Computed values

crystal & symmetry & case & theory & result \\
\hline
(001) orthorhombic CaFe₅O₇ surface & Cmcm & O termination above Fe, from the bulk band edges & hybrid DFT (HSE06) & CBM depth below vacuum 3.53 eV \\
(101) orthorhombic Sc₂Pt surface & Pnma & Pt termination above Sc & DFT (r2SCAN) & half the trace of the surface stress tensor (tensile positive) 1.0 N/m \\